Simulation summary

PBE+D3(BJ) run on In2Sb2Se3Te3 in Cm finished: volume = 28.1 Å³/atom
GGA-PBEsol run on monoclinic Al2 Ga1 In3 O12 Zn3 in Cm, #8 finished: volume = 11.4 Å³/atom
PBE+D3(BJ) run on trigonal Cd1 S3 Si1 in P3m1, #156 finished: volume = 19.0 Å³/atom
RPBE+D3 run on triclinic InGaAl2Se6 (indium gallium aluminum selenide) in P1, #1 finished: volume = 26.3 Å³/atom